DFT results

Compound; Symmetry; System; Method; Remark; Result; measured
SrGaP; No. 156; -; DFT-PBEsol; -; atomic volume 24 Å³/atom; -
Sc6NiPd2Zn3; No. 65; -; DFT-r2SCAN; -; "mass density 5.735 g/cm3; mean nearest-neighbour distance 2.814 Å; a-axis lattice constant 4.656 Å; lattice parameter b 13.97 Å; c-axis lattice parameter 6.567 Å; average bond length from Ni to its 8 closest atoms 2.798 Å"; -
ZnO; P42/mnm; -; DFT-r2SCAN; -; "mass density 5.473 g/cm3; mean nearest-neighbour distance 1.939 Å; a-axis lattice constant 5.513 Å; c-axis lattice parameter 3.249 Å; Zn-site bond length averaged over the 4 nearest neighbours 1.974 Å"; ZnO (phase not stated): density = 5606 kg/m³ (hexagonal)
ScCuSi; P63/mmc; -1.6% biaxial strain in the (0001) plane; DFT-HSE06; -; atomic volume 16 Å³/atom; -
Ca2SnO4; Imma; -; DFT-PBEsol; -; "wavenumber of the lowest-lying optical phonon at the Brillouin zone centre (negative if imaginary) 109.6 cm^-1; direction-averaged lattice contribution to the thermal conductivity at 300 K 11.76 W/m-K; orientation-averaged phonon thermal conductivity at 300 K for isotopically pure material 11.92 W/m-K"; -
TiO2(B); C2/m; +0.75% shear strain between [001] and [010]; mTASK; -; theoretical lowest direct bandgap 4.062 eV; unstrained TiO2 (anatase, I41/amd): smallest direct gap = 3.5 eV
MgAuGaSe3; No. 8; with the lattice vectors of MgAgGaSe3; DFT (LDA); -; DOS near E_F (about ±0.2 eV) 0.043 states/eV per atom; -
B3PAsSb; No. 156; -; GW (G₀W₀@PBEsol); -; theoretical band gap 1.0 eV; -
KTlBa2Br6; R3; -; DFT-r2SCAN; -; "wavenumber of the lowest-lying optical phonon at the Brillouin zone centre (negative if imaginary) 33.42 cm^-1; relative permittivity ε_r (electronic contribution, averaged over directions) 2.833; n_avg (long-wavelength limit, mean over directions) 1.683; birefringence (n_e − n_o) -0.021"; -
NiCuSb2; No. 164; (11-20)-plane biaxial strain: +2%, cell clamped out of plane; DFT-r2SCAN; -; "mean nearest-neighbour distance 2.619 Å; smallest first-neighbour distance of antimony 2.635 Å; distance from antimony to the furthest atom in its first coordination sphere 2.782 Å"; -
NbMoSeTe3; No. 156; (0001) plane strained biaxially by +3%; DFT-r2SCAN; -; "DOS near E_F (about ±0.2 eV) 0.288 states/eV per atom; spin polarization P close to the Fermi level -63.68 %; maximum spin magnetic moment on a single atom 0.621 Bohr magnetons"; -
Cr3Bi2; No. 166; -; OFR2; -; enthalpy of formation 0.4 eV/atom; -
SrCaPb2O6; Pmc21; -; DFT-HSE06; -; theoretical band gap 1.6 eV; -
CsInW2O8; P-3m1; -3% biaxial strain in the (10-10) plane, other dimensions held; DFT-r2SCAN; -; theoretical band gap 5.2 eV; -
Hf2Nb2CN2; No. 44; -; DFT-PBEsol; -; ρ(300 K) 35 micro-ohm cm; -
NbZr2TiN4; No. 25; -; r2SCAN+SOC; doubtful: it includes the strain energy of another functional's geometry; enthalpy of formation -1.7 eV/atom; -